{"formula": "Au(111)/Ta2O5(100) interface", "xc": "r2SCAN+rVV10", "remark": "this method failed a lab check: a work of adhesion's change between two substrates", "work of separation [J/m²]": 0.590, "work of adhesion (at most twice the metal's surface energy) [J/m²]": 0.594, "contact angle [degrees]": 121}
{"formula": "ε-GaSe(0001)/Cs2TeCl6(111) junction", "xc": "r2SCAN+rVV10 with HSE06 band edges", "valence offset (film less substrate) [eV]": 1.23, "conduction offset (film less substrate) [eV]": -0.174}
{"formula": "P63/mmc BN(0001) on P63mc GaN(0001)A", "xc": "r2SCAN+rVV10", "work of separation [J/m²]": 0.580, "shortest distance across [Å]": 1.58, "interface dipole [eV]": 0.748}
{"formula": "In0.25Al0.25Ga0.5As0.3125P0.6875/Al0.6875Ga0.3125As0.4375P0.5625 interface, pseudomorphic on GaAs0.5P0.5(001)", "xc": "HSE06+SOC", "electron barrier from the first layer into the second [eV]": -0.191, "hole barrier from the first layer into the second [eV]": 0.280, "calculated first layer's gap [eV]": 1.96, "calculated second layer's gap [eV]": 2.05}
{"formula": "film of TiN(100) on MgGeAs2(001)", "xc": "r2SCAN+rVV10", "shortest distance across [Å]": 2.29, "interface dipole [eV]": -2.49}
{"formula": "Ba0.5Ca0.5HfO3/CaSnO3 on KSbO3(001)", "xc": "a dielectric-dependent hybrid+SOC", "hole barrier from the first layer into the second [eV]": 0.342, "calculated first layer's gap [eV]": 5.87, "calculated second layer's gap [eV]": 4.94}
{"formula": "BaS3", "sg": "#113", "xc": "r²SCAN", "density [g/cm³]": 3.85, "energy above competing phases [meV/atom]": -28, "cohesive energy [eV/atom]": 4.01, "measured": "density 3.94 g/cm³"}
{"formula": "film of V3S(100) on LaSb(100)", "xc": "r2SCAN+rVV10", "work of separation [J/m²]": 2.15, "shortest distance across [Å]": 2.71, "contact potential [eV]": -0.301}
{"formula": "film of Ta(110) on Ag2MoO4(110)", "xc": "r2SCAN+rVV10", "remark": "this method failed a lab check: work of separation", "work of separation [J/m²]": 3.85}
{"formula": "film of InS(100) on TiO2(101) [I41/amd]", "xc": "r2SCAN+rVV10", "work of separation [J/m²]": 0.293, "shortest distance across [Å]": 2.74, "interface dipole [eV]": -0.704}
{"formula": "BiTaO4(110)/MgSiN2(100) junction", "xc": "r2SCAN+rVV10 with HSE06 band edges", "valence offset (film less substrate) [eV]": -1.61, "conduction offset (film less substrate) [eV]": -2.99}
{"formula": "HfN(100)/BaS3(001) interface", "xc": "r2SCAN+rVV10 with HSE06 band edges", "remark": "this method failed a lab check: a barrier's change between two metals on one substrate", "electron barrier [eV]": 0.424, "hole barrier [eV]": 2.03}
{"formula": "MoSeS on PtSeTe", "xc": "r2SCAN+rVV10", "binding energy [meV/Å²]": 16.3, "spacing [Å]": 3.54, "interface dipole [eV]": 0.196}
{"formula": "film of NdSF(001) on SnO2(100)", "xc": "r2SCAN+rVV10", "work of separation [J/m²]": 0.711, "shortest distance across [Å]": 2.39, "interface dipole [eV]": -0.585}
{"formula": "film of rhombohedral GeTe(11-20) on tetragonal HfO2(100), lattice match 2", "xc": "r2SCAN+rVV10", "work of separation [J/m²]": 0.754, "shortest distance across [Å]": 1.87, "interface dipole [eV]": 1.25}
{"formula": "K2SO4(100)/MoSe2(0001) junction", "xc": "r2SCAN+rVV10 with HSE06 band edges", "valence offset (film less substrate) [eV]": -1.09, "conduction offset (film less substrate) [eV]": 5.09}
{"formula": "bilayer with SnO on top of PtTeS", "xc": "r2SCAN+rVV10 with HSE06 band edges", "electron barrier from the lower sheet into the upper [eV]": 2.55}
{"formula": "ZnO/Mg0.375Zn0.625O interface, pseudomorphic on ZnO(10−10)", "xc": "HSE06+SOC", "electron barrier from the first layer into the second [eV]": 0.490, "calculated first layer's gap [eV]": 2.47, "calculated second layer's gap [eV]": 3.31}
{"formula": "ScPdSn", "sg": "P-62c", "xc": "r²SCAN", "bulk modulus [GPa]": 114}
{"formula": "P4/nmm SnO(001) on P21/m In6S7(001)", "xc": "r2SCAN+rVV10 with HSE06 band edges", "valence offset (film less substrate) [eV]": 0.456, "conduction offset (film less substrate) [eV]": -0.00729}
{"formula": "Im-3m Mo(110) on C2/c LiTa3O8(110)", "xc": "r2SCAN+rVV10", "remark": "this method failed a lab check: work of separation", "work of separation [J/m²]": 1.85}
{"formula": "film of ScAl3(111) on SrSn2As2(0001)", "xc": "r2SCAN+rVV10", "work of separation [J/m²]": 0.898, "shortest distance across [Å]": 2.80, "contact potential [eV]": 0.637}
{"formula": "In2Si2O7", "sg": "#14", "xc": "r²SCAN", "formation energy [eV per atom]": -2.5}
{"formula": "R-3m SmSI(0001) on P63/mmc MoTe2(0001)", "xc": "r2SCAN+rVV10", "work of separation [J/m²]": 0.206, "shortest distance across [Å]": 3.84, "interface dipole [eV]": -0.0985}